DFT results

According to LAK on r²SCAN geometries, a Zn atom (bonded to 4 O at 1.90 to 2.01 Å) in InGaZnO4 with an amorphous structure (defect-free, quenched sample 6) (remark: such values missed their lab check; a learned potential made the glass) has an electric quadrupole interaction constant C_Q(⁶⁷Zn) of -20.6 MHz.

At the transition-state theory on optB88-vdW//r²SCAN+rVV10 level, the reaction [C8H10N]* + Hf(NMe2)4 → NMe2* + [C8H10N]Hf(NMe2)3* (Hf(NMe2)4 = tetrakis(dimethylamido)hafnium) at a full inhibitor layer of N,N-dimethylaniline (bound by PhNMe2 → C8H10N* + ½ H2; 1.9 per nm²) on bare Ru(0001) (1.57 nm² cell, gas at 10 Pa) (remark: not checked against measurements; a structure isn't fully relaxed; from a constrained structure, not a true saddle; the final products' energy is unknown; with estimated vibrations) shows a log10 of the net rate per site in s⁻¹ at 150 °C, for this reaction in the absence of competing ones of -46.2, a log10 of the net rate per site in s⁻¹ at 250 °C, for this reaction in the absence of competing ones of -38.6 and a log10 of the net rate per site in s⁻¹ at 350 °C, for this reaction in the absence of competing ones of -33.5.

According to DFT-LDA, Si-substituted Pca2₁ ZrO2, 6.25% of cation sites ((001) film at -1% biaxial strain, one quasi-random Zr30Si2O64 cell, single domain, axis 1 the long one and 3 along the polarization as counted from fluorite) (remark: not checked against measurements) has an effective piezoelectric coefficient d33,f of a clamped film along the film normal of -3.69 pm/V.

According to r²SCAN+rVV10, Br/Al(111) with 14.5 Br atoms nm⁻² adsorbed on the originally clean surface (0.83 nm² cell) (remark: a rebuilt layer, which a real surface needn't reach) has a mean Bader charge before the modification, lifted surface Al bonded to 4 Br of the added atoms of 0.01 e and a mean Bader charge on the modified surface, lifted Al bonded to 4 added Br of 2.37 e.

According to r²SCAN-D4//ωB97X-D3(BJ), vapor-phase (CF3CO)2O splitting into neutral CF3CO2 and CF3CO fragments (parent molecule: trifluoroacetic anhydride) (remark: not checked against measurements) has a dissociation energy at 0 K of 3.49 eV.

According to PBEsol on r²SCAN+rVV10 geometries, the bare Rh(111) slab has an electron work function of 5.29 eV.

According to transition-state theory on optB88-vdW//r²SCAN+rVV10 (no better than guessing on published processes), the initial uptake of HfCl4 with no inhibitor on TiN(111) having a complete layer of O at the next N positions with H on one O in three, as against amorphous SiO2 with 4.1 OH/nm² (precursor at 10 Pa) (remark: r2SCAN+rVV10 missed its lab check on sticking probabilities; first steps on ideal surfaces, not a film's selectivity; one patch of a glass that a learned potential made; the slab has a lower form; this approach missed its lab check on selectivity; uptake on oxidised TiN may be too high) has a lg of the uptake rate on surface-oxidised TiN relative to that on SiO2, at 150 °C of 0.0, a lg of the uptake rate on surface-oxidised TiN relative to that on SiO2, at 250 °C of 0.0 and a lg of the uptake rate on surface-oxidised TiN relative to that on SiO2, at 350 °C of 0.1.

At the B2GP-PLYP-D3(BJ)//ωB97X-D3(BJ) level, dissociative ionization of gaseous ZrFCl into ZrF + Cl⁺ + 2 e⁻ by electron impact (remark: not checked against measurements; a ground state's spin is unsure; spin-contaminated) shows a thermochemical onset at 0 K of 18.09 eV.

According to r2SCAN meta-GGA, the Σ3 (112)[1-10] symmetric tilt grain boundary in rock-salt MgO (remark: from thin grains and few k-points, so it can be tenths of an eV off) has a calculated band-gap energy of 4.15 eV.

According to r²SCAN+rVV10, lone aluminum atom on a free-standing one-layer 1H-MoS2 membrane with one missing S atom in the top face (where it lands from above, in a periodic sheet of 80 atoms) has a highest occupied molecular orbital (HOMO) energy with respect to the vacuum on the atom's side of the sheet of -5.80 eV and a LUMO energy referenced to vacuum at the atom-bearing face of -4.94 eV.

At the RPBE//r²SCAN+rVV10 level, the reaction Sn(acac)2* + Hacac(g) → Sn(acac)3* + H* (on O) at a top Sn atom (originally bonded to 5 O) on bare rutile-phase SnO2(110) slab (1.29 nm² cell) (remark: not checked against measurements; a state may be metastable; crowded by its periodic images; sensitive to the slab's thickness) shows a reaction energy of the ligand's uptake of 1.24 eV.

According to ωB97M-V//ωB97X-D3(BJ), gaseous RhS (name: rhodium monosulfide) has a cation relaxation energy (E_relaxed − E_neutral geometry) of -0.05 eV and an anion relaxation energy (E_relaxed − E_neutral geometry) of -0.02 eV.

At the r²SCAN-D4//ωB97X-D3(BJ) level, vapor-phase Mo(OH)3 splitting into neutral Mo(OH)2 and OH fragments (remark: not checked against measurements) shows a dissociation energy at 0 K of 4.40 eV.

At the HSE06 + Boltzmann transport with a constant relaxation time level, Y3Ge5 (space group Fdd2) (r2SCAN structure, axes a < c < b) (remark: the same calculation in r2SCAN missed its lab check on Hall coefficients for a constant mean free path; a component's sign depends on the scattering that is assumed; so anisotropic that a polycrystal's value can lie far from the mean) shows a low-field ordinary Hall constant at 295 K for a field applied along the a direction (positive if hole-like) of 3.46 ×10⁻¹⁰ m³/C, a weak-field ordinary Hall coefficient at 295 K with the magnetic field along the b axis of 2.73 ×10⁻¹⁰ m³/C, an initial slope dρ_H/dB of the ordinary Hall resistivity at 295 K for B ∥ c (negative if electron-like) of 8.73 ×10⁻¹⁰ m³/C and an ordinary R_H at 295 K (low-field limit, directional average, negative if electron-like) of 4.97 ×10⁻¹⁰ m³/C.

According to r²SCAN+rVV10, (benzene)(1,3-cyclohexadiene)ruthenium adsorbed on a full inhibitor layer of bis(dimethylamino)dimethylsilane (bound by SiMe2(NMe2)2 → SiC4H12N* + C2H6N*; 1.1 per nm²), less one molecule per cell, on bare (100) face of TiN (1.78 nm² cell) has a closest approach of the molecule's H to any surface Ti atom of 2.33 Å, a vertical position of the precursor's Ru atom relative to the topmost non-hydrogen atom of the unperturbed layer, positive above of 1.4 Å and a Q_Bader(adsorbate) of -0.06 e.

At the B2GP-PLYP-D3(BJ)//ωB97X-D3(BJ) level, gas-phase negative ion formation via e⁻ + HfFCl → HfF⁻ + Cl (remark: not checked against measurements) shows a thermochemical onset at 0 K of 5.02 eV.